First-principles data

When monoclinic Ag3Li5MnO6 (Cc, no. 9) is calculated with PBE+U, the maximum atom-resolved spin moment is 3.140 μB.

When rhombohedral Al3Eu2In (R-3m, no. 166) is calculated with WC, the maximum atom-resolved spin moment is 7.128 μB.

We ran PBE on Cr4Ru3CoPb4 (Imm2) and found that its maximum atom-resolved spin moment is 2.420 μB.

We ran LDA on hexagonal gadolinium oxide and found that its maximum atom-resolved spin moment is 6.778 μB.